{"formula": "interfacial In in the Ru(0001)/Ti-TiN(111) coincidence interface (Ti-terminated TiN)", "case": "one solute atom per 1.01 nm², with TiN strained 0.3% and 0.3% to fit a 16:13 surface-cell match at 13.9° rotation", "xc": "r²SCAN", "remark": "not checked against measurements; an idealized interface, with no sites tried inside the TiN", "energy change on moving the solute from a substitutional site in bulk Ru to the most stable segregation site [eV]": -0.73}
{"formula": "Au at the coincidence interface of Ru(0001) with O-terminated α-quartz SiO2(0001)", "case": "one solute atom per 0.82 nm², matched at 13:4 surface cells, rotated by 13.9°, SiO2 strained by -0.9% and -0.9%", "xc": "r²SCAN", "remark": "not checked against measurements; an idealized interface, with no sites tried inside the SiO2", "energy change on moving the solute from a substitutional site in bulk Ru to the most stable segregation site [eV]": -1.11}
{"formula": "Zn at the coincidence interface of Ru(0001) with two sheets of graphene", "case": "substituting on the most open Ru site, one solute atom per 0.82 nm², matched at 13:16 surface cells, rotated by 13.9°, graphene strained by -1% and -1%", "xc": "r²SCAN+rVV10", "remark": "not checked against measurements; an idealized interface, with no sites tried inside the graphene", "energy of the segregated solute minus that of the solute on a substitutional site in bulk Ru [eV]": -1.23}
{"formula": "Sn at the (11-23)[1-100] symmetric tilt grain boundary in hcp Ru", "case": "one solute atom per 0.83 nm²", "xc": "GGA-PBEsol", "remark": "the same calculation in r2SCAN missed its lab check", "energy change on moving the solute from a substitutional site in bulk Ru to the most stable segregation site [eV]": -1.39}